Computed values

crystal & system & theory & remark & result \\
\hline
V_O near the interface of SiO$_{2}$ on Si$_{0.75}$Ge$_{0.25}$(001), Si$_{0.75}$Ge$_{0.25}$ lattice-matched in plane to Si & 0.9 Å into the Si0.75Ge0.25 from interface 1, total charge 0, reaction: Si-Si + HF → Si-F + H-Si & DFT-HSE06 & one path at one site in one model; the reactants have a lower arrangement; not checked against measurements & E$_{a}$,fwd 0.80 eV; reaction energy (negative = exothermic) -1.58 eV \\
a-InGaZnO (In:Ga:Zn = 1:3:2) & In atom (bonded to 5 O; 2.63 Å from the defect) at interstitial H (charge -1; as a hydroxyl; nearest metals Zn at 2.6 Å, In at 2.6 Å, In at 2.7 Å, Ga at 3.0 Å and Ga at 3.1 Å) & DFT-r2SCAN & such values missed their lab check, which had only other elements; a learned potential made the glass; metals trap two of the electrons, and in HSE06 such forms are almost never as stable as charge +1 & ¹¹⁵In NQCC (C_Q) -439 MHz; EFG asymmetry parameter η 0.46 \\
wurtzite GaN with In on 33.3% of the cation sites & stress-free, one quasi-random Ga32In16N48 cell, lowest unconstrained path found for polarization reversal in 48 formula units & DFT-r2SCAN & not checked against measurements & switching barrier E$_{b}$ 106.7 meV per formula unit \\
electron-impact cracking of W(C$_{2}$H$_{4}$)(CO)$_{5}$ gas to W(CO)$_{5}$⁺ + C$_{2}$H$_{4}$ + 2e⁻ & - & B2GP-PLYP-D3(BJ)//ωB97X-D3(BJ) & not checked against measurements & thermodynamic threshold (T = 0 K) 9.89 eV \\
electron-impact cracking of InFBr$_{2}$ gas to InFBr⁺ + Br + 2e⁻ & - & r2SCAN-D4//ωB97X-D3(BJ) & not checked against measurements & thermodynamic threshold (T = 0 K) 11.54 eV \\
the gas-phase dissociation SbH2(NHMe)⁻ → SbH(NHMe)⁻ + H & - & ωB97M-V//ωB97X-D3(BJ) & not checked against measurements; the ion is at best metastable & 0 K dissociation energy 1.23 eV \\
gas-phase reaction InHI2 → InI2 + H & - & ωB97M(2)//PBE0-D3(BJ) & not checked against measurements & ΔH$_{diss}$(298 K) of the bond 269.4 kJ/mol \\
nitrogen incorporated in place of oxygen in a low-density amorphous InGaZnO$_{4}$ network (mass density 5.24 g/cm³) & at an O site originally bonded to Ga at 1.80 Å, Ga at 1.87 Å, Zn at 1.95 Å & HISS & a learned potential made the glass; not checked against measurements, and a related check on crystals missed; one site in one model & (1+/1-) defect level below the bottom of the conduction band 1.42 eV; (1+/1-) defect level above the top of the valence band 1.80 eV \\